r2SCAN+SOC run on MgLaSn(100) (P4/nmm, #129), film 18.4 angstroms in thickness finished: vacuum work function = 3.42 eV
MVS run on BaMgAu2Zn, (100) film, about 9 Å thick, with Cd for the outermost Au finished: vacuum work function = 3.11 eV
vdW-DF2 run on AuAg8, (110) film, film thickness ~12 Å, {100}-oriented with respect to the parent cubic axes finished: vacuum work function = 4.72 eV
r2SCAN run on Rb2MnI6(111) (Fm-3m, #225), film 19.2 angstroms in thickness finished: vacuum work function = 5.67 eV